According to r2SCAN meta-GGA, the (100) surface of Ba3Bi2(PO4)4 in C2/c (ending in Ba over O) has a directionally averaged tensile surface stress of -0.6 N/m.
According to r2SCAN meta-GGA, the Y3Si4(010) surface in Cmcm (terminated by a half layer of Si over Y) has a directionally averaged tensile surface stress of 0.2 N/m.